DFT results

Q: What does DFT-PBEsol give for Ti2SiO6 (C2, #5) (-3% uniaxial strain along [001])?
A: The volume is 16 A^3/atom.

Task: estimate the DFT-PBEsol result for Mg2MoN2Cl (P-6m2).
Answer: volume 13 A^3/atom

Task: estimate the PET-OMat-S (machine-learned potential) result for the indium gallium aluminum nitride In2GaAl3N6 (Cm, #8) (+1.5% biaxial strain in the (001) plane).
Answer: volume 13 A^3/atom

Task: estimate the PET-MAD-S 1.6 (machine-learned potential) result for BAl7P8 (R3m, #160).
Answer: volume 19 A^3/atom